| formula | symmetry | case | functional | remark | result |
|---|---|---|---|---|---|
| Ti4ZrHf3Ge4 | #38 | - | PET-OMat-S (machine-learned potential) | - | isotropic aggregate V_S 2.797 km/s; Debye temperature (elastic) 355.0 K |
| orthorhombic CuGeO3 | Pmma | Sb substituting for Cu, 1 in 8 | rVV10 | not the ground state | net μ_spin per cell 6 Bohr magnetons; largest single-site spin moment (m_max) 0.613 Bohr magnetons |
| Al2In4Sr3 | #12 | - | HISS | - | computed bandgap 0.00 eV |
| FeLa2LiO6 | #148 | Ir substituting for Fe, 1 in every 4 substituted | mBEEF | not the ground state | computed largest E_g near the Fermi energy 0.356 eV; computed gap between the highest occupied and lowest unoccupied levels 0.000 eV |
| AuNb2 | - | (100) surface slab, ca. 8 Å thick, outermost niobium exchanged for tungsten | PBEsol | - | work function Φ 4.39 eV |
| Al3Ga3N4As2 | #156 | neutral Ga monovacancy (next to 4 N), supercell size: 36 atoms | r²SCAN | - | average outward breathing displacement of the defect's nearest neighbours 0.114 Å; max. displacement of host atoms 0.657 Å |
| Zn2Sc2O5 | #164 | (10-10) facet, film thickness 5.5 Å | r²SCAN+D3(BJ)-ATM | - | computed lowest direct bandgap 2.642 eV |
| Rh4TiMg3 | #123 | neutral Ti-on-Mg antisite defect (site 2 of 3), supercell size: 32 atoms | r²SCAN | - | average outward breathing displacement of the defect's nearest neighbours -0.046 Å; max. displacement of host atoms 0.053 Å |
| RuCoCr6 | #200 | - | RPA@PBEsol | doubtful: it includes the strain energy of another functional's geometry | Cr3Ru–Cr3Co mixing energy (Pm-3n endmembers as reference) 41.34 meV/atom |
| Co5Fe3Mn3Si5 | #160 | - | PBEsol+DMFT | - | computed bandgap 0.00 eV |
| Al2Ga2RhRu3Ta4 | #44 | - | r²SCAN | - | E_f -0.46 eV/atom |
| AlTe | #12 | nanosheet, 1 layer thick | HSE06@PBE | - | computed lowest direct bandgap 2.583 eV |